O-deficient site (V_O) with added H close to the a-ZrO₂/a-Al₂O₃ interface, 5.4 Å into the a-ZrO₂ from interface 1; DFT-HSE06 (remark: one site in one model; a metastable level; the glass itself may hold the carrier; includes a wider rearrangement of the stack; its depth differs with its charge; this method missed its lab check); (+1/0) charge transition level above the a-ZrO₂ VBM: 4.42 eV; (0/-1) charge transition level above the a-ZrO₂ VBM: 4.27 eV
O-deficient site (V_O) with added H close to the a-ZrO₂/a-SiO₂ interface, 0.3 Å into the a-ZrO₂ from interface 1; DFT-r2SCAN (remark: one site in one model; a metastable level in HSE06; the glass itself may hold the carrier; the passivant doesn't stay bonded at the defect; includes a wider rearrangement of the stack; the same calculation in HSE06 missed its lab check); (+3/+2) charge transition level above the a-ZrO₂ VBM: 3.78 eV; (+2/+1) charge transition level above the a-ZrO₂ VBM: 0.10 eV